First-principles data

crystal  space group  functional  bulk modulus [GPa]  lab value
wurtzite gallium arsenide  P63mc, No. 186  RPBE+D3  66  GaAs (F-43m): bulk modulus 75.5 GPa (300 K, adiabatic)